First-principles data

Crystal; Case; Functional; Principal component of A(¹⁴N) with the smallest absolute value [MHz]; Nitrogen-14 hyperfine interaction tensor eigenvalue with the middle absolute value [MHz]; Principal ¹⁴N hyperfine coupling constant of largest magnitude [MHz]; Core-polarization correction to the ¹⁴N Fermi-contact hyperfine coupling [MHz]
wurtzite AlN; complex of a substitutional Sc impurity at the Al site and a missing N atom (ScAl–VN), charge +2, spin 1/2, about Cs symmetry, nucleus: N with 4 Al at 1.84 to 1.92 Å, 3.65 Å from the atom with the most spin, mean of 2 alike; HSE06; 4.88; 4.96; 11.2; -1.89